[GW (G0W0@r²SCAN)] Sr₂AuP [R3m, rhombohedral]: calculated bandgap energy = 1.09 eV
[r²SCAN] Cd₃HgSb₄As₄ [R3m, rhombohedral], +4.5% (0001) biaxial strain (remark: without LO-TO splitting): ω_max(Γ) = 159 cm⁻¹
[HSE06] LaPd2Ga [R-3m] (remark: without LO-TO splitting): ω_max(Γ) = 185 cm⁻¹
[HSE06] Ti6ZnAl [Pm-3]: lowest zone-center optical phonon frequency (negative if imaginary) = 153.2 cm⁻¹
[PBEsol] Ca₄TaNbN₆ [C2, monoclinic]: electron effective mass m* = 0.32 mₑ
[r²SCAN+rVV10] Sc2RhNi [P4/mmm]: V/N = 15.9 Å³ per atom
[PET-MAD-S 1.6 (machine-learned potential)] Pt₄Sn [I4/m, tetragonal]: lowest zone-center optical phonon frequency (negative if imaginary) = 81.58 cm⁻¹
[PBEsol] SrCaNI [P6̄m2, hexagonal] (remark: doubtful): hole conductivity effective mass (directional harmonic mean) = 4.723 mₑ
[PET-OMAD-S (machine-learned potential)] YSc₂Ga₂N₅ [R3̄m, rhombohedral]: lowest zone-center optical phonon frequency (negative if imaginary) = 71.94 cm⁻¹, direction-averaged lattice contribution to the thermal conductivity at 300 K = 5.728 W/mK, in-plane (⊥ c) lattice thermal conductivity at 300 K = 6.480 W/mK, lattice thermal conductivity parallel to c (300 K) = 4.223 W/mK, Tr(κL)/3 at 300 K with zero isotopic mass variance = 5.747 W/mK
[PBEsol] GaAl3As3Bi [Pmm2] (remark: doubtful): hole conductivity effective mass (directional harmonic mean) = 0.102 mₑ
[AM05] AuAl [P2₁3, cubic]: average DOS within approximately ±0.2 eV of the Fermi level = 0.191 states/eV per atom
[r²SCAN] AuCd-type MoPt: formation energy from the elements = -0.35 eV/atom